DFT results

compound, system, functional, remark, result
thermally activated atomic layer deposition of Al3Ta on the Al termination of Al3Ta(110) by alternating exposure to Ta[N(CH3)2]5 and then AlH(CH3)2, "doses: 10 Pa for 2 s then 100 Pa for 10 s, with 5 s purges", a mean-field microkinetic model on optB88-vdW//rev-vdW-DF2 (worse than guessing on published processes), "this model missed its lab check; the model has no sink for the precursor's carbon, so any that stays limits growth; the cycles deposit an excess of the co-reactant's metal, with solid AlN favoured; the co-reactant alone keeps depositing its own metal", net growth per cycle (GPC) of Al at 300 °C 52 atoms/nm²; net growth per cycle (GPC) of Ta at 300 °C 0.0062 atoms/nm²
NH2 adsorbed on Ir(111)-(2×2)-O with 0.25 ML O in fcc hollows, associative (non-dissociative) adsorption at 0.98 nm⁻², RPBE, -, "shortest interfacial N-Ir bond, adsorbate N to substrate Ir 2.08 Å"
Si-I, "substitutional Al atom, charge state -1, free-carrier scattering neglected", PBEsol (partly with r²SCAN force constants) + T-matrix and Boltzmann transport, the same calculation in r2SCAN missed its lab check on dopants that give free carriers, defect concentration at which κ_latt(300 K) is 10% below its defect-free value 4.3e+19 cm^-3
bare Pt(111), "reaction Hf(NEtMe)4 → C12H31HfN4* + H* (by C-H scission; Hf(NEtMe)4 = tetrakis(ethylmethylamido)hafnium), 1.07 nm² cell", RPBE//r²SCAN+rVV10, not checked against measurements; its electronic state is in doubt, "energy of the adsorbed products relative to the separated reactants, with surface annealing 0.65 eV"
neutral Cd atom interacting with a second neutral Cd atom in vacuum, "energies in the center-of-mass system, collision at zero impact parameter, lowest state found", scalar-relativistic r²SCAN, not checked against measurements, r_min at 1000 eV 0.714 Å; r_min at 3000 eV 0.516 Å
"dried amorphous SiO2, with strained, exposed Si and 1.4 free OH per nm²", "reaction SnCl4 → SnCl3* + Cl* (opening one of the surface's Si-O bonds), 1.45 nm² cell, gas at 10 Pa", transition-state theory on HSE06-D3(BJ)//r²SCAN+rVV10, r2SCAN+rVV10 missed its lab check on sticking probabilities; an unconfirmed saddle; one patch of a glass that a learned potential made; the slab has a lower form; with estimated vibrations, "Arrhenius activation energy for reaction from the adsorbed state (250 °C) 0.68 eV; log10 of the first-order rate constant for reaction of the adsorbed species, in s⁻¹, at 250 °C 6.6; log10 kr (reverse reaction, kr in s⁻¹) at 250 °C -10.4; log10 of the reaction probability per impingement at T = 250 °C -2.1"
β-Si3N4, "Ge-on-N substitution, N site with 3 Si ligands, mean bond length 1.74 Å, net spin moment 0 μB when the charge is +3 and 1 μB when it is +2, metastable geometry at charge +2", HSE06, it has rearranged away from the named sites; one charge is never the lowest (negative U); such values missed their lab check, "Franck–Condon relaxation energy in charge state +3 after a vertical transition from charge state +2 1.08 eV; Huang–Rhys factor S for relaxation in charge state +3 from the geometry of charge state +2 48; effective phonon energy ħΩ in charge state +3, along the +3/+2 configuration coordinate 19 meV; Franck–Condon relaxation energy in charge state +2 after a vertical transition from charge state +3 1.26 eV; Huang–Rhys factor S for relaxation in charge state +2 from the geometry of charge state +3 44; effective phonon energy ħΩ in charge state +2, along the +3/+2 configuration coordinate 25 meV"
GdScO3 perovskite, "biaxially strained (001) film, ε = 0%, Pnma structure", DD-PBE0 on r²SCAN+rVV10 geometries, not checked against measurements; functionals give different space groups; 4f levels left out, computed energy gap 6.63 eV
H2O adsorbed on bare IrO2(110), "coverage 0.83 per nm², intact", rev-vdW-DF2, the thin slab distorts, "shortest interfacial O-Ir bond, adsorbate O to substrate Ir 2.10 Å"
gas-phase ion-pair formation e⁻ + MoCl5(OMe2) → MoCl4(OMe2)⁺ + Cl⁻ + e⁻, -, PBE0-D3(BJ)//ωB97X-D3(BJ), not checked against measurements, thermodynamic threshold (T = 0 K) 6.42 eV
gas-phase dissociation MoCp(CO)2(NO) → Mo(CO)2(NO) + Cp, -, r²SCAN-D4//ωB97X-D3(BJ), not checked against measurements; the double hybrid and the other functionals disagree, D_0 4.81 eV
reaction TiBr4(g) + SiCl4(g) + 4 H2(g) → TiSi(s) + 4 HBr(g) + 4 HCl(g), -, optB88-vdW//rev-vdW-DF2, "this method missed its lab check, putting depositions too far uphill", reaction energy (electronic) 6.83 eV; Gibbs free energy of reaction at 200 °C and 1 bar partial pressure of each gas 5.30 eV; Gibbs free energy of reaction at 300 °C and 1 bar partial pressure of each gas 4.99 eV; Gibbs free energy of reaction at 400 °C and 1 bar partial pressure of each gas 4.69 eV
vacuum-separated Hf0.5Zr0.5O2 (111) slab containing 3 cation planes and constructed from the non-centrosymmetric orthorhombic structure (space group Pca2_1), "P along c, Hf and Zr ordered on alternate planes, F⁻ adsorption on the positive side and F-for-O substitution on the negative side, 1 of each per 45 Å²", r²SCAN+rVV10, not checked against measurements, "polar displacement at the film centre normalised to bulk, projected on the bulk polarisation direction 103 %; magnitude of the in-plane cation off-centering relative to the anions at the slab center 0.237 Å; cation off-centring towards the positive face, measured relative to the anions at the film centre 0.184 Å"
gaseous TiCl3Br, name: bromotrichlorotitanium, CCSD(T)//ωB97X-D3(BJ), -, vertical IE 11.15 eV
"Sb-doped Si3Ge (P-4m2, 3.12% of Ge sites substituted, 3.8×10²⁰ cm⁻³)", "ordered alloy supercell, periodic charge-neutral doping, pristine r2SCAN lattice constants, SOC not included", LAK on r²SCAN geometries, the same calculation in HSE06 missed its lab check; the sampled k-points may miss some valleys, Fermi level relative to the valence band maximum 1.154 eV; optical effective mass of electrons m*_opt 0.439 m₀; bare free-carrier plasmon energy 1.09 eV
uptake of one C2H6O2 molecule by [Hf(OH)4(H2O)2](aq) to produce [Hf(C2H5O2)(OH)3(H2O)](aq) with loss of 2 H2O, "ligand, in any protonation state: ethylene glycol", ωB97M-V/SMD//B3LYP-D4 with 12 explicit outer waters, "not checked against measurements, and ωB97M-V/SMD's mean absolute error on binding constants is 1.8 log units", log_10 K (25 °C) 2.0; ΔrG° at 25 °C -11.6 kJ/mol
"N,N'-di-tert-butylacetamidine adsorbed on bare Cu(111)", associative (non-dissociative) adsorption at 0.67 nm⁻², r²SCAN+rVV10, this method missed its lab check, ΔE_ads (negative means binding) -1.07 eV
F-loss channel forming CoF2⁻ in DEA to gaseous CoF3, -, B2GP-PLYP-D3(BJ)//ωB97X-D3(BJ), not checked against measurements; spin-contaminated, thermodynamic threshold (T = 0 K) 1.10 eV
gas-phase reaction Rh(hfac)(CO)2 → Rh(CO)2 + hfac, hfac: hexafluoroacetylacetonate, a collision-limit estimate on r²SCAN-D4//PBE0-D3(BJ) with Lindemann falloff, not checked against measurements, "upper bound on the rate constant as log10(k/s⁻¹), 300 °C, 100 Pa N2 -17.8"
dissociation of adsorbed SiF2 into adsorbed SiF and F on Mo(111), -, RPBE//rev-vdW-DF2, not checked against measurements, ΔE_rxn (species adsorbed separately) -0.53 eV
clean TiN (100) facet, "reaction Ru(tmm)(CO)3 → Ru(tmm)(CO)2* + CO* (Ru(tmm)(CO)3 = tricarbonyl(trimethylenemethane)ruthenium) at a full inhibitor layer of trichloro(propyl)silane (bound by Si(nPr)Cl3 → SiC3H7Cl2* + Cl*; 1.7 per nm²), less one molecule per cell,, lateral cell area 1.78 nm², under 10 Pa of gas", transition-state theory on rev-vdW-DF2//r²SCAN+rVV10, "not checked against measurements; from a constrained structure, not a true saddle; its electronic state is in doubt; with estimated vibrations", "Arrhenius activation energy for reaction from the adsorbed state (250 °C) 0.98 eV; log10 of the first-order rate constant for reaction of the adsorbed species, in s⁻¹, at 250 °C 3.7; log10 kr (reverse reaction, kr in s⁻¹) at 250 °C 5.6; log10 of the forward turnover frequency in s⁻¹ at 250 °C, neglecting the reverse reaction -1.8"
amorphous indium gallium zinc oxide with an atomic ratio of In:Ga:Zn = 1:2:1, "In atom (bonded to 5 O at 2.07 to 2.22 Å), pristine structure from quench run 1", r²SCAN with semicore states, "such values missed their lab check, which had only other elements; a learned potential made the glass", C_Q (e²qQ/h) of ¹¹⁵In 168 MHz
amorphous In-Ga-Zn oxide (In:Ga:Zn = 4:1:1), "In atom (bonded to 6 O; 3.97 Å from the defect) at an O vacancy holding two H (charge 0; as two H on metals; the missing O was bonded to 3 In and 1 Ga; nearest metals In at 2.2 Å, In at 2.2 Å, In at 2.2 Å, Ga at 2.3 Å and In at 3.1 Å)", r2SCAN, not checked against measurements; a learned potential made the glass; with the core hole its sign may differ, "In 1s XPS binding energy shift (initial-state approximation) referenced to the mean of all In sites in the defect-free film 0.14 eV; In 1s binding energy shift in the initial-state approximation, relative to the same atom without the defect 0.05 eV"
InAs (F-43m) at a substitutional Sn doping level of 6.6×10²⁰ cm⁻³ (In-site dopant fraction x = 3.7%), "neutral dopants in a periodic supercell, lattice constants fixed at the undoped r2SCAN+rVV10 values, without SOC", LAK on r²SCAN geometries, not checked against measurements; the sampled k-points may miss some valleys, EF − EC (undoped host with the same number of electrons in jellium) 1.213 eV
clean Ru(0001) single-crystal surface, "ordered monolayer of the sulfonic acid C12H26O3S (R-SO3H → RSO3* + ½ H2, R = dodecyl), surface density 4.54 molecules per nm², 2 in each cell", r²SCAN+rVV10 on rev-vdW-DF2 geometries, not checked against measurements, energy of reaction per attached molecule starting from the unfunctionalised substrate and the gas (negative if downhill) -3.12 eV; Φ_bare 5.16 eV
the reaction Ti(N(CH3)2)2(C2H5)Cl* + H* → Ti(N(CH3)2)2Cl* + C2H6* on Al-terminated Al3Ti(110), -, harmonic transition-state theory on r²SCAN+rVV10//rev-vdW-DF2, the same calculation in rev-vdW-DF2 missed its lab check on barriers, base-10 logarithm of the per-site forward rate constant in s⁻¹ at 200 °C and unit coverages 7.0; base-10 logarithm of the per-site forward rate constant in s⁻¹ at 300 °C and unit coverages 8.2; base-10 logarithm of the per-site forward rate constant in s⁻¹ at 400 °C and unit coverages 9.0; base-10 logarithm of the per-site reverse rate constant in s⁻¹ at 300 °C and unit coverages -1.2
glassy InGaZnO4, "In atom (bonded to 5 O and 1 H; to 6 O without the defect; 2.23 Å from the defect) at an O vacancy holding one H (charge +1; as H on metal; the missing O was bonded to 2 In, 1 Ga and 1 Zn; nearest metals Ga at 2.0 Å, In at 2.3 Å, Zn at 2.3 Å, In at 2.4 Å and Zn at 3.3 Å)", HSE06 on r²SCAN geometries, "such values missed their lab check, which had only other elements; a learned potential made the glass", C_Q (e²qQ/h) of ¹¹⁵In 159 MHz
zinc-blende GeSi, Zn-on-Ge substitution, r²SCAN with HSE06 band edges, a further charge may be stable, upper limit of the stable charge-state range 0.00 e; q_min (lowest stable charge state) -2 e
uncovered (110) face of tungsten, "C atom (bonded to H and 2 C, and to W of the surface; C-C 1.45 to 1.46 Å, C-surface W 2.19 Å; one of 2 alike) of intact adsorbed pyridine, adsorbed at an areal density of 0.88/nm²", r²SCAN ΔSCF on r²SCAN+rVV10 geometries, not checked against measurements, "core-level C 1s binding-energy shift (relative to C bonded to H and 2 C in gaseous pyridine, 1.39 and 1.39 Å from its heavy neighbours, after adding the adsorbate-free surface's work function) -1.84 eV; initial-state part of the C 1s shift (relative to C bonded to H and 2 C in gaseous pyridine, 1.39 and 1.39 Å from its heavy neighbours, after adding the adsorbate-free surface's work function) 1.04 eV; final-state (screening) part of the C 1s shift (relative to C bonded to H and 2 C in gaseous pyridine, 1.39 and 1.39 Å from its heavy neighbours, after adding the adsorbate-free surface's work function) -2.88 eV"
hydroxylated m-ZrO2(-111) surface (4.5 bridging OH/nm²), "reaction O-H* + SiMe2(NMe2)2 → O-SiMe2(NMe2)* + HNMe2 (SiMe2(NMe2)2 = bis(dimethylamino)dimethylsilane), lateral cell area 1.33 nm², under 10 Pa of gas", transition-state theory on optB88-vdW//r²SCAN+rVV10, r2SCAN+rVV10 missed its lab check on sticking probabilities, "log10 kr (reverse reaction, kr in s⁻¹) at 250 °C -1.9; log10 of the reaction probability per impingement at T = 250 °C -2.1"
the gas-phase reaction cyclo[C(CH3)CH2CH2CH2CH2CH] → cyclo[C(CH3)CH2CH2CH2CHCH] + H, -, a collision-limit estimate on ωB97M(2)//PBE0-D3(BJ) with Lindemann falloff, not checked against measurements, "upper bound on the rate constant as log10(k/s⁻¹), 300 °C, 100 Pa N2 -15.0"
isolated system of one neutral yttrium atom and one neutral tantalum atom, "lowest-energy electronic solution found, vs. two non-interacting atoms", scalar-relativistic Hartree-Fock, not checked against measurements, energy relative to the separated atoms at R = 0.8 Å 588.5 eV; energy relative to the separated atoms at R = 0.9 Å 364.0 eV; energy relative to the separated atoms at R = 1 Å 228.8 eV